compound	symmetry	system	method	remark	result
BaSrZnSeO6	#216	-	HSE	doubtful	hole effective mass m_h* harmonically averaged over directions 1.246 mₑ
BaCaZn(1 1 0) slab	#123	slab thickness = 8.2 Å	r²SCAN	-	work function Φ 2.63 eV